At the PBEsol on HSE06 geometries level, the magnesium-hydrogen pair (Mg(Ti)–Hᵢ) in tetragonal SrTiO₃ in I4/mcm (charge 0, spin 1/2, about C1 symmetry, nucleus: Mg with 6 O at 1.96 to 2.09 Å and 1 H at 2.00 Å, part of the defect, 2.05 Å from the atom with the most spin) (remark: this charge is never the stable one; some of the distortion may be the host's own; the isotropic part lacks core polarization) shows an isotropic hyperfine constant a(²⁵Mg) of 1.54 MHz and a ²⁵Mg axial hyperfine parameter b (A∥ = a + 2b) of -0.16 MHz.

According to r²SCAN, the carbon-hydrogen pair (C(O)–Hᵢ) in o-HfO₂ in Pca2₁ (charge +3, at a 3-fold site of O, C1 symmetry, local vibrational mode: the 2nd highest of 5, a bend or wag of H across its bond to C) has a H→D isotope shift of the defect's harmonic vibrational frequency of -362.0 cm^-1, a ν(H)/ν(D) (harmonic, H → D at the defect) of 1.361 and a harmonic isotopic shift Δν relative to ¹²C on ¹³C labeling of the defect's C atom of -1.2 cm^-1.

At the HSE06 level, the sulfur-vacancy pair (S(C)–V(C)) in cubic diamond (C) (total magnetic moment 0 μB for q = 0 and 1 μB for q = -1) (remark: such values missed their lab check) shows a Franck–Condon relaxation energy in charge state 0 after a vertical transition from charge state -1 of 0.21 eV, a dimensionless Huang–Rhys coupling constant S for the defect relaxing in charge state 0 from its charge -1 geometry of 2.3, an effective mode energy in charge state 0, one-dimensional 0/-1 configuration coordinate of 91 meV, a Franck–Condon relaxation energy in charge state -1 after a vertical transition from charge state 0 of 0.21 eV, a dimensionless Huang–Rhys coupling constant S for the defect relaxing in charge state -1 from its charge 0 geometry of 2.3 and an effective mode energy in charge state -1, one-dimensional 0/-1 configuration coordinate of 91 meV.

According to LAK on r2SCAN geometries, a Ga atom (bonded to 4 O at 1.82 to 1.88 Å) (the lower in coupling of 2 such) in amorphous Ga-Zn oxide (Ga:Zn = 5:1) (defect-free, quenched sample 5) (remark: such values missed their lab check; a learned potential made the glass) has a C_Q (e²qQ/h) of ⁷¹Ga of -8.8 MHz.